Calculated properties

According to ωB97X-D3(BJ), the metathesis reaction CuI + AlH3 → CuH + AlH2I in the gas phase has a Cu-I distance (reacting bond in the first reactant) of 2.37 Å, a Cu-I Mayer bond order (reacting bond in the first reactant) of 1.04, a Hirshfeld charge on the Cu in the first reactant of 0.36 e, a Al-H distance (reacting bond in the second reactant) of 1.59 Å, a Al-H Mayer bond order (reacting bond in the second reactant) of 0.95 and a Hirshfeld charge on the Al in the second reactant of 0.49 e.
According to RPBE//rev-vdW-DF2, Co(CO)4(g) + 2 SiH3N(CH3)2(g) → CoSi2(s) + 2 HN(CH3)2(g) + 4 CO(g) + 2 H2(g) (remark: this method missed its lab check, putting depositions too far uphill) has an electronic reaction energy of 1.07 eV, a reaction free energy with each gas at 1 bar (200 °C) of -1.94 eV, a reaction free energy with each gas at 1 bar (300 °C) of -2.54 eV and a reaction free energy with each gas at 1 bar (400 °C) of -3.13 eV.